{"compound": "W at the Σ13 (510)[001] STGB in bcc Mo", "system": "1 solute atom per 0.76 nm²", "method": "r²SCAN", "remark": "not checked against measurements", "E_seg^FS (substitutional site in bulk Mo → most stable site on either fracture surface, negative = bound) [eV]": 0.00}